DFT results

Formula & Symmetry & Case & Theory & Work function φ [eV] \\
\hline
Sr4Ta25O40 & P2/m & (100) surface & DFT-r2SCAN & 3.2 \\
(11-20) Ir3Mg13 surface & R-3c, rhombohedral & - & DFT-r2SCAN & 3.3 \\
(001) Al7Cr surface & Cmmm, orthorhombic & - & DFT-r2SCAN & 4.2 \\
(210) AuGaSr surface & Pnma, orthorhombic & - & DFT-r2SCAN & 3.0 \\
(510) PZr3 surface & P42/n, tetragonal & - & DFT-r2SCAN & 3.4 \\
(010) BaIn2Ni surface & Cmcm, orthorhombic & NSP calculation & DFT-r2SCAN & 1.9 \\
(001) MnPt2Se6 surface & C2/m, monoclinic & - & DFT-r2SCAN & 5.4 \\
(101) GeHfMo surface & Pnma, orthorhombic & - & r2SCAN+rVV10 & 3.9 \\
(112) B2DyFe5 surface & Immm, orthorhombic & - & DFT-r2SCAN & 3.9 \\
WMn2B4 & Immm & (015) surface & DFT-r2SCAN & 4.5 \\
(001) Ge2NY4 surface & I4/mmm, tetragonal & - & DFT-r2SCAN & 2.7 \\
(130) CrB-type AlHf surface & Cmcm, orthorhombic & - & DFT-r2SCAN & 4.2 \\
Ca2RhIrO6 & C2/m & (310) surface & DFT-r2SCAN & 3.8 \\
(100) C3Zr4 surface & C2/m, monoclinic & - & DFT-r2SCAN & 4.5 \\
Sb3Se2 & R-3m & (01-12) surface & r2SCAN+rVV10 & 4.6 \\
(110) NbSn surface & P213, cubic & - & DFT-r2SCAN & 4.2 \\